In2GaAs3 [I-4m2, #119] was studied in GGA-PBE, where its energy of formation equals -0.25 eV per atom.

An atomically thin sheet of ZrSSe (bilayer, 0° twist, Se atop Se) was studied in PBE+D3(BJ), where its binding energy of the two layers equals 0.408 J/m².

Within GGA-PBE, Sc2AlN3 [Immm, #71] is found to have a volume of 10.6 Å³ per atom.

Within PET-OMat-S (machine-learned potential), GaAlBi2 [P3m1, #156] is found to have a volume of 33.8 Å³ per atom.

Within LDA (VWN), a sheet of MoSe2 (two layers, parallel, Se over Se) is found to have a computed smallest direct gap of 1.541 eV.

MgFeS2O8 [C2/m, #12] (1/1 superlattice) was studied in TPSS, where its net moment equals 0.33 μB per atom.

SrBaHf2O6 [P4/mmm, #123] was studied in PBE0@PBE, where its computed band gap equals 6.15 eV.

Within PET-OMat-S (machine-learned potential), Cd2MgZnSeTe3 [Pm, #6] (1/1 superlattice) is found to have an elastic Debye temperature of 183.6 K.